1. V5InC2 [Immm]: r2SCAN 1/α at 30.4 nm (TDDFT) 16.6 nm, 1/α at 58.4 nm (TDDFT) 9.5 nm, TDDFT reflectance at 30.4 nm 0.56 %, TDDFT reflectance at 58.4 nm 13.9 %